At the vdW-DF level, Hf4S8Te2Zr in C2/m, no. 12 (pressure: 1 GPa) shows a density of states within about 0.4 eV of the Fermi energy of 0.184 states/eV per atom.

At the LDA level, Ta3NbW2C3 in P3m1 (P3m1 order with 25% unlike pairs) shows a density of states within about 0.4 eV of the Fermi energy of 0.356 states/eV per atom.

According to PBEsol, Pd8Se7S in P1 (at 3 GPa) (remark: doubtful: the average over energy may be far from the value at the Fermi level itself, and can even change the other way) has a density of states within about 0.4 eV of the Fermi energy of 0.340 states/eV per atom.

At the HSE06 level, orthorhombic BCr2 (+2.4% isotropic strain within the (001) plane) shows a density of states within about 0.4 eV of the Fermi energy of 0.485 states/eV per atom, an E_strain of 22.41 meV atom⁻¹ and a mean biaxial stress (tension positive) of 15.88 GPa.

According to HSE06, Cr2MoN4V in P-6m2, no. 187 (P-6m2 ordering, 9% unlike pairs) has a density of states within about 0.4 eV of the Fermi energy of 0.372 states/eV per atom.

According to LDA, PuGe in Pnma has a density of states within about 0.4 eV of the Fermi energy of 2.467 states/eV per atom, a spin polarisation in the vicinity of the Fermi level of 75.98 % and a max. atomic spin moment m_s of 4.893 μB.

At the MS-B86bl level, As2BaMn2O in P4/mmm, no. 123 (↑↑↓) shows a density of states within about 0.4 eV of the Fermi energy of 0.448 states/eV per atom, a spin polarisation in the vicinity of the Fermi level of -3.71 %, a max. atomic spin moment m_s of 3.477 μB and a relative total energy (ferromagnetic start = 0) of 5.829 meV per Mn atom.

According to TM, S5Sn3Te3Zr in P3m1, no. 156 (pressure: 1.5 GPa) has a density of states within about 0.4 eV of the Fermi energy of 0.243 states/eV per atom.

At the r²SCAN+SOC level, Ge6HfNi6 in P6/mmm, no. 191 (+1.5% isotropic strain within the (0001) plane) shows a density of states within about 0.4 eV of the Fermi energy of 0.548 states/eV per atom, an E_strain of 5.372 meV atom⁻¹ and a mean biaxial stress (tension positive) of 4.274 GPa.

According to PBEsol, Cr2HfS8Zr2 in C2/m, no. 12 has a density of states within about 0.4 eV of the Fermi energy of 0.372 states/eV per atom, a spin polarisation in the vicinity of the Fermi level of 9.39 % and a max. atomic spin moment m_s of 2.523 μB.

According to PBEsol, tongbaite (C2Cr3) (pressure: 4.5 GPa) has a density of states within about 0.4 eV of the Fermi energy of 0.671 states/eV per atom.

At the r²SCAN+SOC level, Lu2SiZn3 in Fmmm, no. 69 (keeping the Sc2Zn3Si lattice) shows a density of states within about 0.4 eV of the Fermi energy of 0.436 states/eV per atom.

At the PBEsol level, Ir3Co in Imm2 (spins 120° spiral) shows a density of states within about 0.4 eV of the Fermi energy of 1.336 states/eV per atom, a max. atomic spin moment m_s of 1.472 μB and an energy relative to the state initialized with parallel spins of 60.24 meV per Co atom.

At the PBEsol level, FeIr3 in Pm-3m shows a density of states within about 0.4 eV of the Fermi energy of 1.103 states/eV per atom and a max. atomic spin moment m_s of 2.239 μB.

According to SOGGA, Cr2GaN in R3m, no. 160 (spin-paired calculation) has a density of states within about 0.4 eV of the Fermi energy of 1.050 states/eV per atom and an energy relative to the FM-initialized state of 2.41 meV per Cr atom.

According to PBEsol, V4Pd5Pt3 in C2 (+1.5% biaxial strain in the (001) plane) has a density of states within about 0.4 eV of the Fermi energy of 0.814 states/eV per atom, an E_strain of 5.752 meV atom⁻¹ and a mean biaxial stress (tension positive) of 4.404 GPa.

According to r²SCAN+rVV10, AlCr4N3 in P63/mmc, no. 194 has a density of states within about 0.4 eV of the Fermi energy of 0.433 states/eV per atom, a spin polarisation in the vicinity of the Fermi level of 12.60 % and a max. atomic spin moment m_s of 2.838 μB.

According to optB88-vdW, Al3B5N5P3 in P3m1 has a density of states within about 0.4 eV of the Fermi energy of 0.292 states/eV per atom.

At the PBEsol level, NbVMo4 in P21/m (+2.4% biaxial strain in the (001) plane, other dimensions held) shows a density of states within about 0.4 eV of the Fermi energy of 0.610 states/eV per atom, an E_strain of 29.46 meV atom⁻¹ and a mean biaxial stress (tension positive) of 12.18 GPa.

According to AM05, TiW in I41/amd has a density of states within about 0.4 eV of the Fermi energy of 1.437 states/eV per atom.

According to rev-vdW-DF2, S3Se6Sn5Te in P3m1, no. 156 has a density of states within about 0.4 eV of the Fermi energy of 0.182 states/eV per atom.

At the PBEsol level, CrZn3 in I4/mmm, no. 139 (spin-paired calculation) shows a density of states within about 0.4 eV of the Fermi energy of 0.873 states/eV per atom and an energy relative to the FM-initialized state of 238.8 meV per Cr atom.

At the r2SCAN level, In2Pt in I4/mcm, no. 140 shows a density of states within about 0.4 eV of the Fermi energy of 0.382 states/eV per atom.

At the PBEsol level, NbPb2 in Fddd shows a density of states within about 0.4 eV of the Fermi energy of 0.564 states/eV per atom.

According to HSE12, PbPt6Ta in Amm2, no. 38 ((100) plane strained biaxially by +1%, remaining dimensions unchanged) has a density of states within about 0.4 eV of the Fermi energy of 0.327 states/eV per atom.

According to r2SCAN, Ti3RuCoCu in I4/mmm (-0.75% biaxial strain in the (001) plane) has a density of states within about 0.4 eV of the Fermi energy of 0.760 states/eV per atom, a spin polarisation in the vicinity of the Fermi level of 19.75 %, a max. atomic spin moment m_s of 1.388 μB, an E_strain of 1.185 meV atom⁻¹ and a mean biaxial stress (tension positive) of -1.642 GPa.

According to r²SCAN+D3(BJ), C4N5S3 in P-1, no. 2 has a density of states within about 0.4 eV of the Fermi energy of 0.182 states/eV per atom.

According to r²SCAN+rVV10, Bi2Pb2Te5 in P-3m1, no. 164 has a density of states within about 0.4 eV of the Fermi energy of 0.366 states/eV per atom.

According to HSE06, HfMoO9Ti in P4mm, no. 99 (keeping the TiMoIrO9 lattice) (remark: doubtful: it relaxed to a cell whose proportions differ from the given one's by over 8%) has a density of states within about 0.4 eV of the Fermi energy of 0.067 states/eV per atom, a spin polarisation in the vicinity of the Fermi level of -94.39 % and a max. atomic spin moment m_s of 1.700 μB.

At the AM05 level, NiP3Sn2 in Cm, no. 8 shows a density of states within about 0.4 eV of the Fermi energy of 0.286 states/eV per atom.

At the r2SCAN level, Ta2InSe2S2 in Cm shows a density of states within about 0.4 eV of the Fermi energy of 0.392 states/eV per atom and a ΔE vs. Imm2 order of 5.047 meV atom⁻¹.

According to MS0, MoNbS8W2 in P3m1, no. 156 has a density of states within about 0.4 eV of the Fermi energy of 0.195 states/eV per atom.